| formula | functional | result |
|---|---|---|
| Ba₂ZrO₄(001)/CdSnAs₂(110), lattice match 2 | r2SCAN+rVV10 | work of separation 0.625 J/m²; closest atomic contact across the interface 1.98 Å; interface dipole Δ -2.08 eV |
| GaPO₄(0001) on a WSe₂(0001) substrate | r2SCAN+rVV10 with HSE06 band edges | valence band offset of GaPO₄ with respect to WSe₂ -3.19 eV; conduction band offset of GaPO₄ with respect to WSe₂ 2.11 eV |